{"compound": "low-density amorphous structure of InGaZnO4 at 4.75 grams per cubic centimetre", "system": "O atom (bonded to 1 Ga and 2 Zn; 2.85 Å from the defect) at an O vacancy holding one H (charge -1; as H on metal; the missing O was bonded to 1 In, 1 Ga and 1 Zn; nearest metals Zn at 1.6 Å, Ga at 2.0 Å, In at 2.5 Å, Ga at 3.2 Å and Zn at 3.7 Å)", "method": "r2SCAN", "remark": "such values missed their lab check; a learned potential made the glass; metals trap two of the electrons, and in HSE06 such forms are almost never as stable as charge +1", "C_Q (e²qQ/h) of ¹⁷O [MHz]": 4.21, "quadrupole asymmetry parameter η": 0.83}
{"compound": "non-crystalline In–Ga–Zn oxide with [In]:[Ga]:[Zn] = 2:1:2", "system": "O atom (bonded to 1 Ga and 3 Zn; 3.01 Å from the defect) at interstitial H (charge +1; as a hydroxyl; nearest metals Ga at 2.3 Å, Ga at 2.5 Å, Zn at 2.7 Å, Ga at 3.3 Å and In at 3.3 Å)", "method": "r2SCAN", "remark": "such values missed their lab check; a learned potential made the glass; includes a lasting rearrangement of the glass", "C_Q (e²qQ/h) of ¹⁷O [MHz]": 2.56, "quadrupole asymmetry parameter η": 0.78}
{"compound": "non-crystalline In–Ga–Zn oxide with [In]:[Ga]:[Zn] = 1:3:6", "system": "O atom (bonded to 1 Ga and 2 Zn; 1.78 Å from the defect) at interstitial H (charge +1; as a hydroxyl; nearest metals Zn at 2.4 Å, Zn at 2.5 Å, Zn at 2.5 Å, Zn at 2.6 Å and Ga at 2.8 Å)", "method": "HSE06 on r2SCAN geometries", "remark": "such values missed their lab check; a learned potential made the glass", "C_Q (e²qQ/h) of ¹⁷O [MHz]": -3.83}
{"compound": "amorphous In-Ga-Zn oxide (In:Ga:Zn = 2:2:1)", "system": "O atom (bonded to 1 In and 2 Ga at 1.83 to 2.17 Å), defect-free, quenched sample 6", "method": "LAK on r2SCAN geometries", "remark": "such values missed their lab check; a learned potential made the glass", "C_Q (e²qQ/h) of ¹⁷O [MHz]": 4.43}
{"compound": "amorphous In-Ga-Zn oxide (In:Ga:Zn = 2:1:1)", "system": "O atom (bonded to 2 In and 1 Ga; 3.27 Å from the defect) at interstitial H (charge +1; as a hydroxyl; nearest metals In at 2.6 Å, Ga at 2.6 Å, In at 2.7 Å, Ga at 2.8 Å and In at 2.8 Å)", "method": "HSE06 on r2SCAN geometries", "remark": "such values missed their lab check; a learned potential made the glass", "C_Q (e²qQ/h) of ¹⁷O [MHz]": 3.64}
{"compound": "amorphous In-Ga-Zn oxide (In:Ga:Zn = 3:1:2)", "system": "O atom (bonded to 1 In, 2 Ga and 1 Zn; 3.42 Å from the defect) at an O vacancy holding two H (charge 0; as two H on metals; the missing O was bonded to 2 In and 1 Ga; nearest metals In at 1.8 Å, Ga at 2.1 Å, In at 2.4 Å, Ga at 3.1 Å and Zn at 3.4 Å)", "method": "r2SCAN", "remark": "such values missed their lab check; a learned potential made the glass; includes a lasting rearrangement of the glass", "C_Q (e²qQ/h) of ¹⁷O [MHz]": 3.42, "quadrupole asymmetry parameter η": 0.69}
{"compound": "non-crystalline In–Ga–Zn oxide with [In]:[Ga]:[Zn] = 1:1:2", "system": "O atom (bonded to 1 In, 2 Ga and 1 Zn; to 1 In and 2 Ga without the defect; 3.02 Å from the defect) at interstitial H (charge -1; as H on metal; nearest metals Zn at 1.7 Å, In at 1.9 Å, Ga at 2.9 Å, Zn at 3.4 Å and Zn at 3.5 Å)", "method": "r2SCAN", "remark": "such values missed their lab check; a learned potential made the glass; usually not the lowest form at this charge", "C_Q (e²qQ/h) of ¹⁷O [MHz]": 3.31, "quadrupole asymmetry parameter η": 0.64}